Calculated properties

compound & space group & case & functional & remark & result \\
\hline
trigonal Ge2Al2S5 & P-3m1 & - & DFT (LDA) & - & G_H 22.08 GPa; Young's modulus (Voigt–Reuss–Hill average) 57.92 GPa; c11 113.4 GPa; c12 58.70 GPa; c13 23.71 GPa; c33 60.55 GPa \\
CsCl-type YAu & - & - & DFT (LDA) & - & DOS near E_F (about ±0.2 eV) 0.614 states/eV per atom; average electron speed at the Fermi level 6.004 10⁵ m/s \\
rhombohedral SrZrN2 & R-3m & biaxial ε_∥ = -0.8%, (0001) plane & PET-MAD-S 1.6 (machine-learned potential) & - & lowest zone-center optical phonon frequency (negative if imaginary) 108.8 cm⁻¹ \\
orthorhombic ordered Zr0.25Ti0.75S2 & C222 & biaxial ε_∥ = -0.5%, (001) plane & DFT-PBE & - & DOS near E_F (about ±0.4 eV) 0.213 states/eV per atom; ΔE vs. the undeformed cell 0.338 meV atom⁻¹; average in-plane stress (tensile positive) -0.357 GPa \\
Ca3SiSe & Imma & -3% biaxial strain in the (001) plane & DFT-PBEsol & - & theoretical minimum direct band gap 0.233 eV \\
PbSnSSe & Pmm2 & -2.25% biaxial strain in the (001) plane & PET-OMat-S (machine-learned potential) & - & average volume per atom 28 A^3/atom \\
trigonal SnZrS2Se2 & P3m1 & - & PBE+D3(BJ) & - & mass per unit volume 5.221 g/cc; mean distance to the closest neighbouring atom 2.645 angstrom; lattice parameter along the a axis 3.637 angstrom; lattice parameter c 11.99 angstrom; average Zr-site bond length (6 nearest neighbors) 2.645 angstrom \\
orthorhombic In4Ga4Se6TeS & Amm2 & - & DFT-PBE & - & DOS near E_F (about ±0.4 eV) 0.054 states/eV per atom \\
VWP2Cl2 & P-6m2 & - & DFT (LDA) & doubtful: the k-mesh, or the interpolation on it, may be too coarse & DOS near E_F (about ±0.2 eV) 0.694 states/eV per atom \\
trigonal ordered GeS1.5Se0.5 & P3m1 & at the lattice parameters of Sn2S3Se & PBE+D3(BJ) & - & G_H 11.78 GPa; Young's modulus (Voigt–Reuss–Hill average) 27.04 GPa; c11 67.29 GPa; c12 19.06 GPa; c13 3.33 GPa; c33 4.44 GPa \\
monoclinic HfZr2WC4 & Cm & - & DFT-PBEsol & - & average volume per atom 12 A^3/atom \\
orthorhombic In2Al2AsSb3 & Pmm2 & biaxial ε_∥ = +0.8%, (100) plane & DFT-PBEsol & - & average volume per atom 30 A^3/atom \\
Ga3AlAs4 & P3m1 & +1% biaxial strain in the (0001) plane & DFT-PBEsol & - & out-of-plane strain normal to (0001) -0.429 % \\
InTe & P63/mmc & -1.2% biaxial strain in the (0001) plane & PBE+D3(BJ) & - & out-of-plane strain normal to (0001) 0.649 % \\
hexagonal ordered VS1.5Se0.5 & P-6m2 & - & PBE+D3(BJ) & - & lattice parameter along the a axis 3.180 angstrom; lattice parameter c 23.43 angstrom; mass per unit volume 4.484 g/cc; mean distance to the closest neighbouring atom 2.379 angstrom; shortest S nearest-neighbour distance 2.352 angstrom; distance from S to its farthest first-shell neighbor 2.355 angstrom \\
orthorhombic CdZnSn4O10 & Amm2 & - & revTPSS & - & theoretical minimum direct band gap 1.029 eV \\